Simulation summary

surface reaction CH2C_ads → CH2_ads + C_ads over Rh(100) by RPBE//rev-vdW-DF2 (remark: not checked against measurements) → ΔE_rxn (species adsorbed separately) -0.04 eV
hydroxylated (-111) surface of monoclinic HfO2 with 2.3 terminal OH/nm² and 2.3 bridging OH/nm², band of the Si-Cl stretch of Cl bonded to Si (mixed with the skeletal bend at Si bonded to three Cl and two O; one mode per cell) at the reacting site after the step O-H* + SiCl4 → O-SiCl3* + HCl, A_cell = 1.3 nm² by r2SCAN+rVV10 (remark: the product may have lower forms) → average interatomic distance in the bonds that stretch 2.120 Å, interatomic force constant along the bond axis, from the Cartesian Hessian 9.1 eV/Å², relative weight of the specified vibration in the band 42 %
α-Al2O3 (R-3c), C on O's site, net spin 1 μB at charge -1 and 0 μB at charge -2, in a metastable form at charge -2 by HISS (remark: such values missed their lab check) → classical (Franck-Condon) emission energy for radiative electron capture at charge -1 1.72 eV, vertical photoionization energy for electron emission from charge state -2 4.50 eV, vertical emission energy for radiative hole capture at charge state -2 4.95 eV, vertical photoionization energy for hole emission from charge state -1 7.72 eV
reaction Ir(MeCp)(chd)* → Ir(chd)* + (MeCp)* on Ir(111) precovered with 5.6 CO per nm², 1.61 nm² cell, chd: 1,3-cyclohexadiene by optB88-vdW//rev-vdW-DF2 (remark: the same calculation in rev-vdW-DF2 missed its lab check on clean surfaces' barriers; DFT didn't follow the whole path) → reverse activation barrier from the separately adsorbed products 3.27 eV
the reactant complex of the gas-phase ligand exchange Ti(CH3)Cl3 + AlH(CH3)2 → TiH(CH3)Cl2 + Al(CH3)2Cl, singlet by r2SCAN-D4//ωB97X-D3(BJ) (remark: not checked against measurements) → ΔH(298 K) relative to separated reactants -56.7 kJ/mol
C on Si's site near the interface of nitrided SiO2 on the polar faces of 4H-SiC, nitrided SiO2/4H-SiC(000-1) interface 2 (C face), 2.7 Å into the a-SiO2, site coordinated by 4 O by TASK (remark: one site in one model; shallow levels aren't counted) → energetically favoured defect charge q throughout the energy gap of 4H-SiC 0.00 e
NH2/NH-terminated β-Si3N4(0001) (6.0 and 6.0 nm⁻², respectively), reaction N-Zr(NEtMe)3* + NH3 + NH3 → N-Zr(NH2)(NEtMe)2* + HNEtMe + NH3 (co-reactant's ligand exchange; following N-H* + Zr(NEtMe)4 → N-Zr(NEtMe)3* + HNEtMe; the grafted Zr is bonded to one NH and one NH2 of the surface), lateral cell size 1.50 nm² by r2SCAN+rVV10 → post-reaction bond distance R(Zr-N) of the newly formed bond 2.06 Å
single Nb adatom at an A step (with a square microfacet) of Ag(111) by transition-state theory on RPBE with r2SCAN+rVV10's prefactor (remark: the same calculation in r2SCAN+rVV10 missed its lab check on barriers; the adatom is metastable, as it's lower once it enters or rearranges the surface) → k_edge per path for hopping along the step foot (T = 25 °C) 8e+06 s⁻¹, k_edge per path for hopping along the step foot (T = 100 °C) 1e+08 s⁻¹, k_edge per path for hopping along the step foot (T = 250 °C) 1.9e+09 s⁻¹, k_edge per path for hopping along the step foot (T = 400 °C) 9.3e+09 s⁻¹
dissociation of adsorbed CH3OH into adsorbed CH3 and adsorbed OH on Mo(110) bearing 2.3 acetylacetonate ligands per nm², 1.75 nm² cell, acac: acetylacetonate by harmonic transition-state theory on rev-vdW-DF2 (remark: this method missed its lab check on clean surfaces' barriers; the layer has a lower arrangement that the search missed; the barrier may be too low, as DFT didn't follow the whole path) → log10 of the rate constant of the forward reaction in s⁻¹ at 200 °C 2.8, log10 of the rate constant of the forward reaction in s⁻¹ at 300 °C 4.8, log10 of the rate constant of the forward reaction in s⁻¹ at 400 °C 6.3, log10 of the reactive sticking coefficient at 300 °C, neglecting site blocking by the layer -5.1
hexagonal La2O3, yttrium replacing lanthanum next to an oxygen self-interstitial (Y_La–O_i), charge 0, at a 6-fold site of O, C1 symmetry, local vibrational mode: the only one, mainly a stretch of O-O by HSE06 at r2SCAN's lattice (remark: its lab check passed, but had no case like this) → harmonic frequency 1017 cm^-1
adlayer of OH on the Al-terminated (110) facet of ZrAl3 in the D0₂₃ structure, lateral cell area: 1.47 nm² by rev-vdW-DF2 (remark: not checked against measurements; the surface itself rearranges; lies above a mixture of thinner and denser layers in rev-vdW-DF2) → E_f per adsorbate at 8.2 nm⁻² (average, referenced to H2O(g) and H2(g)) -1.48 eV
tetragonal HfSiO4 (I41/amd, tetragonal), iron replacing hafnium (FeHf), lowest-energy configuration for each charge state by DD-r2SCAN (remark: the spin is unsure; the supercell may bias an open shell's anisotropy; not checked against measurements) → lowest eigenvalue of the elastic dipole tensor in charge state 0 (positive for lattice expansion) -6.7 eV, second-largest principal component of the elastic dipole tensor for charge state 0 (positive if the defect expands the lattice) -3.1 eV, P1 in the 0 charge state (elastic dipole principal values ordered P1 ≥ P2 ≥ P3, positive for dilatation of the crystal) 1.4 eV